r2SCAN+rVV10 run on Hg2TlBr (Cmcm) finished: unscreened Drude ħω_p = 2.03 eV, minimum unscreened plasma energy over polarizations = 0.91 eV, position of the lowest plasmon resonance = 0.70 eV, width of the transparent region above the plasmon frequency = 0.92 eV, solar energy absorption of an opaque layer = 63 %, visible light transmission (VLT) through a 10 nm film = 27 %
DFT-r2SCAN run on YSc2Pt9 (P4/mmm) finished: unscreened Drude ħω_p = 4.54 eV, minimum unscreened plasma energy over polarizations = 4.26 eV, position of the lowest plasmon resonance = 21.12 eV, solar energy absorption of an opaque layer = 43 %, visible light transmission (VLT) through a 10 nm film = 11 %, width of the hyperbolic region = 0.00 eV
DFT-r2SCAN run on VCrCo2 (P4/mmm) finished: unscreened Drude ħω_p = 4.20 eV, minimum unscreened plasma energy over polarizations = 4.11 eV, position of the lowest plasmon resonance = 16.09 eV, solar energy absorption of an opaque layer = 42 %, visible light transmission (VLT) through a 10 nm film = 13 %, width of the hyperbolic region = 0.00 eV
r2SCAN+rVV10 run on TlMo3Se3 (P63/m) finished: unscreened Drude ħω_p = 1.75 eV, minimum unscreened plasma energy over polarizations = 0.14 eV, position of the lowest plasmon resonance = 0.72 eV, interband absorption edge = 1.80 eV, width of the transparent region above the plasmon frequency = 1.07 eV, solar energy absorption of an opaque layer = 60 %
r2SCAN+rVV10 run on Y2Se (Cmcm) finished: unscreened Drude ħω_p = 2.61 eV, minimum unscreened plasma energy over polarizations = 2.16 eV, position of the lowest plasmon resonance = 13.18 eV, solar energy absorption of an opaque layer = 59 %, visible light transmission (VLT) through a 10 nm film = 42 %, width of the hyperbolic region = 0.00 eV
DFT-r2SCAN run on CuAgAu3 (C2/m) finished: unscreened Drude ħω_p = 7.67 eV, minimum unscreened plasma energy over polarizations = 7.48 eV, localised surface plasmon Q factor (−ε_1/ε_2) for 633 nm light = 1.4, solar energy absorption of an opaque layer = 22 %, visible light transmission (VLT) through a 10 nm film = 42 %, width of the hyperbolic region = 0.00 eV
DFT-r2SCAN run on ordered Hf0.5Zr0.5As (P63mc) finished: unscreened Drude ħω_p = 3.02 eV, minimum unscreened plasma energy over polarizations = 2.33 eV, position of the lowest plasmon resonance = 18.91 eV, localised surface plasmon Q factor (−ε_1/ε_2) for 633 nm light = 0.16, solar energy absorption of an opaque layer = 46 %, visible light transmission (VLT) through a 10 nm film = 33 %
DFT-r2SCAN run on CaAuGa3 (Cmcm) finished: unscreened Drude ħω_p = 5.73 eV, minimum unscreened plasma energy over polarizations = 5.39 eV, position of the lowest plasmon resonance = 12.75 eV, localised surface plasmon Q factor (−ε_1/ε_2) for 633 nm light = 0.26, solar energy absorption of an opaque layer = 35 %, visible light transmission (VLT) through a 10 nm film = 26 %
DFT-r2SCAN run on IrPt4 (R-3m) finished: unscreened Drude ħω_p = 7.06 eV, minimum unscreened plasma energy over polarizations = 5.99 eV, localised surface plasmon Q factor (−ε_1/ε_2) for 633 nm light = 1.1, solar energy absorption of an opaque layer = 18 %, visible light transmission (VLT) through a 10 nm film = 15 %, width of the hyperbolic region = 0.00 eV
DFT-r2SCAN run on NbNi4Zn3 (R-3m) finished: unscreened Drude ħω_p = 3.72 eV, position of the lowest plasmon resonance = 15.19 eV, solar energy absorption of an opaque layer = 41 %, visible light transmission (VLT) through a 10 nm film = 15 %, width of the hyperbolic region = 0.00 eV, mean interband ε″ (800–2500 nm) = 34
DFT-r2SCAN run on Ti3Rh (Immm) finished: unscreened Drude ħω_p = 3.71 eV, minimum unscreened plasma energy over polarizations = 2.76 eV, position of the lowest plasmon resonance = 9.69 eV, localised surface plasmon Q factor (−ε_1/ε_2) for 633 nm light = 0.24, solar energy absorption of an opaque layer = 38 %, visible light transmission (VLT) through a 10 nm film = 21 %
DFT-r2SCAN run on Hf3N2 (R3m) finished: unscreened Drude ħω_p = 3.25 eV, minimum unscreened plasma energy over polarizations = 2.96 eV, position of the lowest plasmon resonance = 14.82 eV, localised surface plasmon Q factor (−ε_1/ε_2) for 633 nm light = 0.06, solar energy absorption of an opaque layer = 48 %, visible light transmission (VLT) through a 10 nm film = 40 %
DFT-r2SCAN run on YIr2In5 (Immm) finished: unscreened Drude ħω_p = 4.27 eV, minimum unscreened plasma energy over polarizations = 3.94 eV, position of the lowest plasmon resonance = 13.35 eV, solar energy absorption of an opaque layer = 43 %, visible light transmission (VLT) through a 10 nm film = 24 %, width of the hyperbolic region = 0.00 eV
DFT-r2SCAN run on Ti2MnGe2 (P4/mbm) finished: unscreened Drude ħω_p = 3.04 eV, position of the lowest plasmon resonance = 18.28 eV, solar energy absorption of an opaque layer = 47 %, visible light transmission (VLT) through a 10 nm film = 26 %, width of the hyperbolic region = 0.00 eV, mean interband ε″ (800–2500 nm) = 32
DFT-r2SCAN run on Sc4P3S (Pm-3m) finished: unscreened Drude ħω_p = 3.92 eV, position of the lowest plasmon resonance = 18.21 eV, solar energy absorption of an opaque layer = 61 %, visible light transmission (VLT) through a 10 nm film = 42 %, mean interband ε″ (800–2500 nm) = 5.2
DFT-r2SCAN run on Mg6AuIn (P4/mmm) finished: unscreened Drude ħω_p = 7.09 eV, position of the lowest plasmon resonance = 10.87 eV, localised surface plasmon Q factor (−ε_1/ε_2) for 633 nm light = 1.4, solar energy absorption of an opaque layer = 18 %, visible light transmission (VLT) through a 10 nm film = 19 %, width of the hyperbolic region = 0.00 eV
DFT-r2SCAN run on YZr2Rh (Immm) finished: unscreened Drude ħω_p = 4.26 eV, minimum unscreened plasma energy over polarizations = 3.66 eV, position of the lowest plasmon resonance = 13.55 eV, localised surface plasmon Q factor (−ε_1/ε_2) for 633 nm light = 0.18, solar energy absorption of an opaque layer = 40 %, visible light transmission (VLT) through a 10 nm film = 24 %
DFT-r2SCAN run on Ca2PdPt3As4 (P-4m2) finished: unscreened Drude ħω_p = 3.95 eV, minimum unscreened plasma energy over polarizations = 3.22 eV, position of the lowest plasmon resonance = 15.03 eV, localised surface plasmon Q factor (−ε_1/ε_2) for 633 nm light = 0.75, solar energy absorption of an opaque layer = 42 %, visible light transmission (VLT) through a 10 nm film = 45 %
DFT-r2SCAN run on Sc4IrPt5 (C2/m) finished: unscreened Drude ħω_p = 4.07 eV, minimum unscreened plasma energy over polarizations = 3.40 eV, position of the lowest plasmon resonance = 12.63 eV, localised surface plasmon Q factor (−ε_1/ε_2) for 633 nm light = 0.21, solar energy absorption of an opaque layer = 40 %, visible light transmission (VLT) through a 10 nm film = 27 %
DFT-r2SCAN run on La2MgAl (Imm2) finished: unscreened Drude ħω_p = 3.40 eV, minimum unscreened plasma energy over polarizations = 2.66 eV, position of the lowest plasmon resonance = 11.42 eV, localised surface plasmon Q factor (−ε_1/ε_2) for 633 nm light = 0.39, solar energy absorption of an opaque layer = 36 %, visible light transmission (VLT) through a 10 nm film = 22 %
r2SCAN+rVV10 run on Y4AuTe3 (Cmmm) finished: unscreened Drude ħω_p = 2.74 eV, minimum unscreened plasma energy over polarizations = 2.36 eV, position of the lowest plasmon resonance = 14.89 eV, solar energy absorption of an opaque layer = 59 %, visible light transmission (VLT) through a 10 nm film = 52 %, width of the hyperbolic region = 0.00 eV
DFT-r2SCAN run on HfZr2TiO (P4/mmm) finished: unscreened Drude ħω_p = 4.51 eV, minimum unscreened plasma energy over polarizations = 4.18 eV, position of the lowest plasmon resonance = 8.56 eV, localised surface plasmon Q factor (−ε_1/ε_2) for 633 nm light = 0.01, solar energy absorption of an opaque layer = 40 %, visible light transmission (VLT) through a 10 nm film = 18 %
DFT-r2SCAN run on Y2MnPdC (P4/mmm) finished: unscreened Drude ħω_p = 3.22 eV, minimum unscreened plasma energy over polarizations = 2.76 eV, position of the lowest plasmon resonance = 7.00 eV, localised surface plasmon Q factor (−ε_1/ε_2) for 633 nm light = 0.09, solar energy absorption of an opaque layer = 49 %, visible light transmission (VLT) through a 10 nm film = 40 %
DFT-r2SCAN run on Sc2PdGa8 (P4/mmm) finished: unscreened Drude ħω_p = 5.53 eV, minimum unscreened plasma energy over polarizations = 3.91 eV, position of the lowest plasmon resonance = 14.53 eV, localised surface plasmon Q factor (−ε_1/ε_2) for 633 nm light = 0.10, solar energy absorption of an opaque layer = 33 %, visible light transmission (VLT) through a 10 nm film = 14 %
DFT-r2SCAN run on Sc4MgGa3 (R-3m) finished: unscreened Drude ħω_p = 3.22 eV, minimum unscreened plasma energy over polarizations = 2.97 eV, position of the lowest plasmon resonance = 13.95 eV, solar energy absorption of an opaque layer = 45 %, visible light transmission (VLT) through a 10 nm film = 18 %, width of the hyperbolic region = 0.00 eV
r2SCAN+rVV10 run on CaYbAsBr (R3m) finished: unscreened Drude ħω_p = 0.60 eV, minimum unscreened plasma energy over polarizations = 0.55 eV, position of the lowest plasmon resonance = 12.91 eV, solar energy absorption of an opaque layer = 78 %, visible light transmission (VLT) through a 10 nm film = 72 %, width of the hyperbolic region = 0.00 eV
DFT-r2SCAN run on LiTbCu2P2 (P-3m1) finished: unscreened Drude ħω_p = 1.99 eV, minimum unscreened plasma energy over polarizations = 1.90 eV, position of the lowest plasmon resonance = 16.88 eV, solar energy absorption of an opaque layer = 56 %, visible light transmission (VLT) through a 10 nm film = 31 %, width of the hyperbolic region = 0.00 eV
DFT-r2SCAN run on La3NiC4 (C2/m) finished: unscreened Drude ħω_p = 3.23 eV, minimum unscreened plasma energy over polarizations = 2.68 eV, position of the lowest plasmon resonance = 13.12 eV, localised surface plasmon Q factor (−ε_1/ε_2) for 633 nm light = 0.46, solar energy absorption of an opaque layer = 47 %, visible light transmission (VLT) through a 10 nm film = 47 %
DFT-r2SCAN run on La2PdN (Cmcm) finished: unscreened Drude ħω_p = 3.59 eV, minimum unscreened plasma energy over polarizations = 1.77 eV, position of the lowest plasmon resonance = 10.89 eV, localised surface plasmon Q factor (−ε_1/ε_2) for 633 nm light = 0.03, solar energy absorption of an opaque layer = 51 %, visible light transmission (VLT) through a 10 nm film = 44 %
DFT-r2SCAN run on NiRhPtSn (F-43m) finished: unscreened Drude ħω_p = 4.19 eV, position of the lowest plasmon resonance = 18.80 eV, solar energy absorption of an opaque layer = 45 %, visible light transmission (VLT) through a 10 nm film = 25 %, mean interband ε″ (800–2500 nm) = 31
r2SCAN+rVV10 run on Ba4PI2Br (P2/m) finished: unscreened Drude ħω_p = 2.79 eV, minimum unscreened plasma energy over polarizations = 2.59 eV, position of the lowest plasmon resonance = 1.69 eV, width of the transparent region above the plasmon frequency = 0.62 eV, solar energy absorption of an opaque layer = 62 %, visible light transmission (VLT) through a 10 nm film = 86 %
DFT-r2SCAN run on PdAu6 (P4/mmm) finished: unscreened Drude ħω_p = 6.25 eV, minimum unscreened plasma energy over polarizations = 5.99 eV, localised surface plasmon Q factor (−ε_1/ε_2) for 633 nm light = 0.40, solar energy absorption of an opaque layer = 36 %, visible light transmission (VLT) through a 10 nm film = 31 %, width of the hyperbolic region = 0.00 eV